First-principles data

Task: estimate the PBEsol ΔSCF on r2SCAN+rVV10 geometries result for a Cl atom (in Cl3Nb; bonded to Nb; Cl-Nb 2.33 Å) of reacted NbCl5 (split into Cl3Nb (on Al and Ru) and 2 × Cl (on Al and Ru)) on bare (110) face of RuAl (coverage 1.00 per nm²) (remark: its lab check passed, but had no case like this; other products may be lower).
Answer: Cl 2p3/2 BE (vs. EF, one-point calibration to experiment) 198.71 eV

Task: estimate the HSE06-D3(BJ) on r2SCAN+rVV10 geometries result for a parallel bilayer of MoS2 midway between AbA BcB and AbA CaC stacking (under a vertical pressure of 0.5 GPa, sites lettered from the bottom, anions in capitals) (remark: not checked against measurements; sensitive to the layer spacing, which this method didn't relax).
Answer: ΔE (ΔH under pressure) vs. AbA BcB stacking 27.22 meV per unit cell

Q: What does vdW-DF2 give for NH2 adsorbed on bare NiSi(010), in the setting Pnma, whose b is the shortest axis (coverage 0.89 per nm², intact) (remark: the thin slab distorts; the surface is metastable, as it has a lower form)?
A: The closest bonding distance of adsorbate N to surface Si is 1.74 Å.

Task: estimate the scalar-relativistic r2SCAN result for a pair of neutral Sn and Tl atoms in vacuum (lowest electronic state found, positive if the Tl end is positive).
Answer: electric dipole moment at an internuclear distance of 0.9 Å -1.58 D, electric dipole moment at an internuclear distance of 1 Å -1.76 D, electric dipole moment at an internuclear distance of 1.1 Å -0.45 D, electric dipole moment at an internuclear distance of 1.2 Å -0.20 D, electric dipole moment at an internuclear distance of 1.3 Å -0.01 D and electric dipole moment at an internuclear distance of 1.4 Å 0.26 D